{"formula": "As₃Sr", "sg": "#12", "xc": "WC", "density of states within about 0.4 eV of the Fermi level [states/eV per atom]": 0.148}